Simulation summary

When InAlAsSb (R3m) is calculated with GW (G0W0@PBE), the calculated smallest direct gap is 0.662 eV.

When Cs4InNbBr12 (R-3m) (-0.8% uniaxial strain along [11-20]) is calculated with PBE, the lattice constant c is 39.34 Å, the density is 3.903 g/cm³, the mean distance to the nearest neighbour is 2.864 Å, the shortest distance from Br to its first shell of neighbours is 2.546 Å, the longest distance from Br to its first shell of neighbours is 2.736 Å and the mean transverse strain is 0.231 %.